DFT results

r2SCAN meta-GGA predicts that Ba3Hf2O7 (I4/mmm) has an electronic permittivity of 4.16, a lowest optical vibration at Γ of 64 cm⁻¹, a highest vibration at Γ, with the longitudinal shift of 685 cm⁻¹, a mean frequency of the polar vibrations of 150 cm⁻¹ and a least principal static permittivity of 21.6.
r2SCAN meta-GGA gives NaLi2PO4 (Pmn21) an electronic permittivity of 2.38, a lowest optical vibration at Γ of 128 cm⁻¹, a highest vibration at Γ, with the longitudinal shift of 1130 cm⁻¹ and a mean frequency of the polar vibrations of 273 cm⁻¹.
HSEsol predicts that CdAlSiAs3 (Cc) has an electronic permittivity of 9.62, a lowest optical vibration at Γ of 51 cm⁻¹ and a highest vibration at Γ, with the longitudinal shift of 427 cm⁻¹.
When ZnO (P63mc) is measured, the electronic permittivity is 3.7 (wurtzite, 298 K). r2SCAN meta-GGA predicts that wurtzite zinc oxide has an electronic permittivity of 4.37, a lowest optical vibration at Γ of 92 cm⁻¹, a highest vibration at Γ, with the longitudinal shift of 566 cm⁻¹ and a mean frequency of the polar vibrations of 389 cm⁻¹.
r2SCAN meta-GGA predicts that Mg3MoAs2S2 (P63/mmc) has an electronic permittivity of 11.67, a lowest optical vibration of 41 cm⁻¹, a highest vibration at Γ, with the longitudinal shift of 411 cm⁻¹, a largest principal refractive index of 3.72 and a mean Born charge of Mo of -2.28 e.
HSE06, on the structure from r2SCAN+U gives Ta2VO6 (P42/mnm) an electronic permittivity of 5.55.
B3LYP predicts that CaGe3Se4 (P1) has an electronic permittivity of 9.10, a lowest optical vibration at Γ of 62 cm⁻¹ and a highest vibration at Γ, with the longitudinal shift of 226 cm⁻¹.
PBE0 predicts that Ca4HfTi3Si4O20 (P-1) has an electronic permittivity of 3.60, a lowest optical vibration at Γ of 67 cm⁻¹ and a highest vibration at Γ, with the longitudinal shift of 1028 cm⁻¹.
r2SCAN0 predicts that Ba2Si5O12 (P213) has an electronic permittivity of 2.96, a lowest optical vibration at Γ of 58 cm⁻¹ and a highest vibration at Γ, with the longitudinal shift of 1169 cm⁻¹.
r2SCANh predicts that K2CdSnTeSeS2 (P1) has an electronic permittivity of 4.89, a lowest optical vibration at Γ of 41 cm⁻¹ and a highest vibration at Γ, with the longitudinal shift of 352 cm⁻¹.
r2SCAN+U predicts that Ti2WO7 (C2/m) has an electronic permittivity of 5.62, a lowest optical vibration of -137 cm⁻¹, a highest vibration at Γ, with the longitudinal shift of 1065 cm⁻¹, a largest principal refractive index of 2.45 and a largest principal Born charge of W of 11.76 e.
r2SCAN meta-GGA predicts that HfSi2O6 (C2) has an electronic permittivity of 2.57, a lowest optical vibration at Γ of 75 cm⁻¹ and a highest vibration at Γ, with the longitudinal shift of 1151 cm⁻¹.